1. LaSH [P-6m2]: TASK hole eff. mass (directional harmonic avg.) 0.492 mₑ
2. Cu₈Ge [I4/mmm], (001) plane strained biaxially by +0.5%: DFT (r2SCAN) ε⊥ (normal to the (001) plane) -0.683 %
3. Ga₃Al₂As₄Sb [Cm], constrained to the Ga₃Al₂P₄Sb lattice: DFT (PBEsol) me* 0.32 mₑ
4. Sc₅MnPd₄ [P4/mmm]: HISS N(E) within ~0.2 eV of EF 0.485 states/eV per atom, spin polarisation in the vicinity of the Fermi level 4.31 %, maximum site-projected spin moment 4.455 μ_B
5. LaAsO4 [I41/a], on the lattice of LaSbO4: HSE06+BSE (remark: doubtful) binding energy of the first direct exciton 0.794 eV, lowest dipole-allowed exciton energy 5.207 eV, index of refraction n at a wavelength of 589 nm accounting for electron-hole attraction 1.948
6. Ni₃Ir₄ [I4/mmm]: DFT (r2SCAN) V/N 13 A^3/atom
7. Zr₈NiPtGa₂ [P422]: DFT (r2SCAN) calculated density 7.810 g cm⁻³, mean NN distance 2.758 Å, cell parameter a 6.674 Å, cell length c 5.360 Å, mean Pt-site bond distance (CN = 10) 2.801 Å
8. ordered Cs₁.₅Rb₀.₅Se [P4̄m2]: SevenNet-l3i5 (machine-learned potential) lowest zone-center optical phonon frequency (negative if imaginary) 30.54 cm^-1
9. C₁₀F₄N₄S₄ [P2₁/c], constrained to the C₁₀H₄N₄S₄ lattice: HSE03 (remark: doubtful) hole eff. mass (directional harmonic avg.) 2.472 mₑ
10. K₄Au₂PBi [Amm2], uniaxially strained by -1% along [100]: PET-OMAD-S (machine-learned potential) strain energy per atom 0.166 meV per atom, applied uniaxial stress (σ > 0 for tension) -0.137 GPa
11. ordered ZrSe₂.₅S₀.₅ [Pm]: r2SCAN+D3(BJ) me* 0.41 mₑ
12. In₂GaBAs₄ [I4̄2m]: DFT (PBEsol) E_f -0.1 eV/atom
13. SnGe11 [C222]: MS-PBEl (remark: doubtful: it includes the strain energy of another functional's geometry) E_f 0.0 eV/atom
14. ReGe [P213]: DFT (r2SCAN) calculated VBM–CBM gap 0.0 eV
15. Hf₅Ir [Cmmm], pressurized to 4 GPa: DFT-LDA N(E) within ~0.2 eV of EF 1.263 states/eV per atom
16. Zr4MoGa3 [I4/mcm], at 4 GPa: DFT (r2SCAN) V/N 18 A^3/atom